Within HSE06, Al3In2AuSc3 (P-62m, hexagonal) is found to have a DOS within ~0.2 eV of E_F of 0.336 states/eV per atom.
Within HISS+SOC, Pt3B2 (R-3c, rhombohedral) is found to have a calculated VBM–CBM gap of 0.00 eV.
Within PBEsol, ordered W0.2Mo0.8C (P-6m2, hexagonal) is found to have a ΔH_f of -0.23 eV/atom.
CoNiCd2 (P4/mmm) was studied in PET-OMat-S (machine-learned potential), where its C44 equals 70.63 GPa, its isotropic Poisson ratio (VRH) equals 0.352, its longitudinal wave velocity of the polycrystalline aggregate equals 4.046 km s⁻¹, its isotropic aggregate V_S equals 1.935 km s⁻¹ and its elastic Debye temperature θ_D equals 260.8 K.
Within HSE06, Al2In5As4P3 (R3m, rhombohedral) is found to have a lowest zone-centre optic mode frequency (negative when imaginary) of 30.40 cm⁻¹.
AsSeCl (P3m1, trigonal) (under 3 GPa pressure) was studied in r2SCAN+D3(BJ), where its lowest zone-centre optic mode frequency (negative when imaginary) equals 108.7 cm⁻¹.
Ba6InGaO10 (I-42m) (+3% biaxial strain in the (001) plane, other dimensions held) was studied in CHGNet 0.3.0 (machine-learned potential), where its lowest zone-centre optic mode frequency (negative when imaginary) equals -92.29 cm⁻¹.
Within MACE-MPA-0 (machine-learned potential), Fe3CoMn2 (P4/mmm) is found to have a K_0 of 116 GPa.
ordered W2Si0.25Ge0.75 (P422, tetragonal) was studied in PBEsol (remark: without LO-TO splitting), where its maximum zone-center phonon frequency (no LO-TO splitting) equals 445 cm⁻¹.
Within HSE06, PtMo2Nb (P4_2/mmc, tetragonal) is found to have a DOS within ~0.2 eV of E_F of 0.951 states/eV per atom.
sodium tantalate (NaTaO3) (Cmmm, orthorhombic) was studied in HSE03, where its calculated minimum direct band gap equals 4.197 eV. When NaTaO3 (perovskite, Pnma) is measured, the band gap is 4.0 eV (approximate).
LuSr2SbO6 (C2/m, monoclinic) (in the Sr2LuBiO6 lattice) was studied in HSE06, where its calculated VBM–CBM gap equals 4.91 eV.
PdCaTe (F-43m, cubic) was studied in PET-OMat-S (machine-learned potential) (remark: without LO-TO splitting), where its maximum zone-center phonon frequency (no LO-TO splitting) equals 179 cm⁻¹.
Li2TeI4Br2 (C2) was studied in HSE06+D3, where its cell volume per atom equals 34.1 Å³/atom.
MgBaO2 (P4/nmm, tetragonal) (under 12 GPa pressure) was studied in HSE06, where its volumetric strain equals -9.304 %.
TiSnSi2O7 (C2, monoclinic) was studied in HSE06, where its calculated minimum direct band gap equals 2.735 eV.